Within DFT (r2SCAN), Ge_Ga in Mo₂Ga₂C (space group P6₃/mmc) (1 in 16) is found to have a substitutional energy of 0.05 eV.
N_O (site 1 of 6) in CoI₂O₆ (space group P2₁) (1 in 24) was studied in r2SCAN+rVV10 (remark: doubtful: it includes the strain energy of another functional's geometry), where its substitutional energy equals 3.86 eV.
Ca substituting for Nb in Nb2AlC MAX phase (space group P63/mmc) (1 in 16) was studied in PET-OMat-S (machine-learned potential), where its substitutional energy equals 2.10 eV.
Within hybrid DFT (HSE06), Sn_Pd in ZrPdSi (space group Pnma) (1 in 8) is found to have a substitutional energy of 2.96 eV.
Within DFT-LDA, Pb_Ga (site 2 of 3) in In₃Ga₃SeTe₅ (space group Cm) (1 in 9) (remark: doubtful: it includes the strain energy of another functional's geometry) is found to have a substitutional energy of 1.02 eV.
Bi substituting for Sb in MgCuSb (space group Cmc21) (1 in 8) was studied in DFT (r2SCAN), where its substitutional energy equals 0.63 eV.
I_Te in Zr₃Te₂ (space group I4/mmm) (1 in 10) was studied in rVV10, where its substitutional energy equals 0.11 eV.
Pb_Ta (site 1 of 3) in TiTaC₂ (space group P4mm) (1 in 12) was studied in PET-OMat-S (machine-learned potential), where its substitutional energy equals 8.58 eV.
Mo_Zn in ilmenite ZnSnO₃ (1 in 8) was studied in hybrid DFT (HSE06), where its substitutional energy equals 1.49 eV.
Within optB88-vdW, Cs substituting for Rb in RbI3 (space group Pnma) (1 in 8) (remark: doubtful: it includes the strain energy of another functional's geometry) is found to have a substitutional energy of -0.17 eV.
Si_As in a sheet of GeAsSe (1 in 12) was studied in DFT (r2SCAN) (remark: doubtful), where its substitutional energy equals 1.37 eV.
Within DFT (r2SCAN), Ge_Bi in Ti₆PdBi (space group Pm3̄) (1 in 4) is found to have a substitutional energy of -1.30 eV.
Within hybrid DFT (HSE06), Sr_Cd in chalcopyrite CdSiAs₂ (1 in 8) is found to have a substitutional energy of -0.53 eV.
Within hybrid DFT (HSE06), Cl_N (site 2 of 2) in Nb₈CN₃ (space group P3̄m1) (1 in 12) is found to have a substitutional energy of 5.03 eV.
Si substituting for P (next to 1 Nb and 5 Ta) in TaNbP2 (space group Pc) (1 in 16) was studied in r2SCAN+D3(BJ)-ATM (remark: doubtful: it includes the strain energy of another functional's geometry), where its substitutional energy equals 1.79 eV.
Within MACE-MPA-0 (machine-learned potential), C_Se in wurtzite ZnSe (space group P6₃mc) (1 in 18) is found to have a substitutional energy of 4.98 eV.